Calculated properties

GGA-PBE run on TiHfN (space group Cmmm) (remark: without LO-TO splitting) finished: highest phonon wavenumber at q = 0 (without LO–TO splitting) = 590 cm-1
PET-MAD-S 1.6 (machine-learned potential) run on La2SSe2 (space group P-6m2) (remark: without LO-TO splitting) finished: highest phonon wavenumber at q = 0 (without LO–TO splitting) = 305 cm-1